{"compound": "MgPbSe2(11-20)", "space_group": "R3m", "system": "d_slab = 8.0 Å", "method": "mBEEF", "electron affinity [eV]": 3.06}
{"compound": "W2S2SeTe", "space_group": "Cm", "system": "nanosheet, 1-layer-thick film", "method": "LDA", "remark": "doubtful", "electron affinity [eV]": 4.19}
{"compound": "KCdSbCl6(11-20)", "space_group": "P312", "system": "d_slab = 10.3 Å", "method": "N12", "electron affinity [eV]": 3.59}
{"compound": "FrNa2AsS4(100)", "space_group": "I-42m", "system": "d_slab = 3.6 Å", "method": "HISS", "electron affinity [eV]": 2.95}